First-principles data

rev-vdW-DF2 predicts that an ordered monolayer of the phosphonic acid C2H7O3P (R-PO(OH)2 → RPO3H* + ½ H2, R = ethyl) on bare Co(0001) (4.76 molecules per nm², 1 per cell) (remark: this kind of calculation missed its lab check) has a coating thickness t (highest atom of the surface before coating to highest atom of the monolayer, H ignored) of 5.5 angstrom.
ωB97M-V//ωB97X-D3(BJ) predicts that gaseous NiH(dmap)⁺ (doublet, cation of: (1-dimethylamino-2-propoxo)hydridonickel) has an electronic energy difference E(quartet) − E(doublet) of 0.42 eV.
PBEsol on HSE06 geometries gives the model's 8 Ga atoms bonded to three As and one O in the In0.5Ga0.5As in a stack of Al2O3 on (110)-oriented In0.5Ga0.5As (remark: atoms' shifts narrowly missed their lab check; one small model of the interface; the alloy is an ordered stand-in) an avg. initial-state Ga 2p CLS vs. mean BE in the In0.5Ga0.5As interior of 0.02 eV, a minimum gallium 2p binding energy shift excluding final-state effects, measured from the average line inside the In0.5Ga0.5As of -0.31 eV and a max ΔBE(Ga 2p), initial state only, vs. the mean line inside the In0.5Ga0.5As of 0.34 eV.
CCSD(T) with measured sublimation enthalpies and rev-vdW-DF2's formation energy of the solid predicts that the reaction Ni(CH2CHCH2)2(g) + AlI3(g) → NiAl(s) + 3 C2H2(g) + 1/2 H2(g) + 3 HI(g) has an enthalpy of reaction at 298 K of 6.89 eV.
PBEsol + Boltzmann transport with a constant mean free path gives Li2La2Si3 (Cmcm) (r²SCAN geometry, a < c < b setting) (remark: the same calculation in r2SCAN missed its lab check; the mean Hall coefficient's sign depends on the scattering that is assumed; so anisotropic that a polycrystal's value can lie far from the mean) a low-field Hall coefficient R_0 for H ∥ a at T = 295 K of -49.7 ×10⁻¹⁰ m³/C, an ordinary Hall coefficient for B ∥ b and ω_cτ ≪ 1 at 295 K (R_H < 0 for electrons) of 2.03 ×10⁻¹⁰ m³/C, an ordinary weak-field Hall coefficient at 295 K with the field along the c axis (negative for electron-like carriers) of 10.6 ×10⁻¹⁰ m³/C and an ordinary R_H at 295 K (low-field limit, directional average, negative if electron-like) of -12.4 ×10⁻¹⁰ m³/C.
HISS predicts that the Bi-vacancy pair (Bi(Ge)–v(Ge)) in germanium (spin state with total moment 1 μB for defect charge -2 and 0 μB for defect charge -3) (remark: such barriers missed their lab check, and real ones can be far lower) has a classical electron-capture energy barrier from the crossing of the configuration-coordinate curves, initial charge -2 of 0.09 eV and a Marcus-theory energy barrier to electron capture, initial charge -2 of 0.16 eV.
HSE06 on r2SCAN+rVV10 geometries gives a free-standing (011) film of 8 cation layers cut from polar orthorhombic (Pca21) Hf0.5Zr0.5O2 (polar axis c, Hf and Zr in alternate planes, bare, faces named by its polarization as cut) (remark: not checked against measurements) a parent-crystal ΔE vs. bulk monoclinic (P21/c) of 66.5 meV per cation.
r²SCAN gives a B interstitial (B(i)) in monoclinic zirconia (in the lowest-energy configuration along its migration path) (remark: a rival form or path lies close; not checked against measurements) a trace of the relaxation volume tensor for q = +3, E_F at the VBM of 5.3 Å³ and an Ω_rel for q = +3 with E_F at the conduction-band minimum of 5.6 Å³.
r2SCAN+rVV10 gives perovskite BaTiO3 ((001) film at +3% biaxial strain, space group Amm2) (remark: not checked against measurements) a computed VBM–CBM gap of 2.8 eV.
B2GP-PLYP-D3(BJ)//ωB97X-D3(BJ) gives dissociative electron attachment to gas-phase NbH4 yielding H⁻ and NbH3 (remark: not checked against measurements; a structure keeps a stray imaginary mode) a thermodynamic threshold energy at 0 K of 2.19 eV.
r²SCAN gives a H interstitial (H(i)) in o-hafnium oxide (Pca21) (ground-state structure at each charge state q) (remark: not checked against measurements) a trace of the relaxation volume tensor for q = -1, E_F at the VBM of 3.4 Å³, an Ω_rel for q = -1 with E_F at the conduction-band minimum of 1.6 Å³, a strain derivative of the defect formation energy, dE_f/dε, for biaxial tension in the (001) plane, q = -1, E_F at the VBM of -28 meV/% and a rate of change of formation energy with axial tensile strain, stress applied along [100] only, charge -1, electron chemical potential at the valence band maximum of 35 meV/%.
In experiments on CuAl2 (I4/mcm), a = 6.06 Å (C16). r²SCAN gives θ-CuAl2 (I4/mcm) a lattice constant a of 6.0014 angstrom and a lattice parameter c of 4.7997 angstrom.